When the BiGaO₃(001) (Pcca)/Si(110) (Fd-3m) heterojunction is calculated with r2SCAN+rVV10 with HSE06 band edges, the VBO (film − the substrate) is -1.80 eV and the CBO (film − the substrate) is 0.02 eV.

We ran r2SCAN+rVV10 on HfGe₂(010) (Cmcm) on a La₂TiO₅(001) (Pnma) substrate (remark: this method failed a lab check: work of separation) and found that its work of separation per unit area is 2.36 J/m².

When Te_Si substitutional impurity at the NiSi(100)∥Si(111) interface (0.65×10¹⁴ per cm²) is calculated with r2SCAN (remark: the contact is strongly strained; the reference site may not be converged; an idealized interface; this method failed its lab check), the segregation energy relative to bulk silicon is -1.47 eV and the ΔE_seg (NiSi bulk → interface) is -1.31 eV.

When InAlAs₂(001) contacted by Re is calculated with r2SCAN with HSE06 band edges (remark: this method failed a lab check: a barrier's change between two contacts on one III–V crystal; this method failed a lab check: a barrier's change between two nitrides or other such compounds on Si or Ge), the n-SBH is 0.59 eV and the p-SBH is 0.77 eV.

When YB₂(10-11) (P6/mmm) on an Y₂C(0001) (R-3m) substrate is calculated with r2SCAN+rVV10, the work of separation per unit area is 2.10 J/m², the minimum distance across the interface d_min is 2.73 Å and the work function of the film minus that of the substrate is -0.70 eV.

We ran r2SCAN on In in place of Ge at the interface of Al(001) on Ge(001) (1.55×10¹⁴ per cm²) (remark: an idealized interface; this method failed its lab check) and found that its change in n-type Schottky barrier height (doped − undoped) is 0.09 eV.

When ScAl₃(110) (Pm-3m) on a Rh₂S₃(100) (Pbcn) substrate is calculated with r2SCAN+rVV10 (remark: this method failed a lab check: work of separation), the work of separation per unit area is 2.30 J/m².

We ran r2SCAN+rVV10 with HSE06 band edges on the MgF₂(110) (P4₂/mnm)/CdGeAs₂(101) (I-42d) heterojunction and found that its VBO (film − the substrate) is -6.68 eV and its CBO (film − the substrate) is 2.50 eV.

When Ge(001) contacted by Ni₂In₃ is calculated with r2SCAN with HSE06 band edges (remark: this method failed its lab check), the n-SBH is 0.63 eV and the p-SBH is 0.03 eV.

When MoTeSe on MoTe2 is calculated with r2SCAN+rVV10, the interlayer binding energy is 17.42 meV/Å^2, the interlayer separation is 3.679 Å and the interface dipole is 0.107 eV.

When Co replacing Ti at the interface between C49-TiSi₂(131) and Si(111) (1.3×10¹⁴ per cm²) is calculated with r2SCAN (remark: another sort of site lies lower; a nearly equal site gives another shift; an idealized interface; this method failed its lab check), the Schottky barrier height for electrons, φ_Bn is 0.57 eV and the barrier height for hole injection from the contact is 0.21 eV.

We ran r2SCAN+rVV10 on P213 ZrOS(110) on R-3m CaCN2(11-20) and found that its work of separation per unit area is 1.19 J/m², its minimum distance across the interface d_min is 2.20 Å and its interface dipole is 1.62 eV.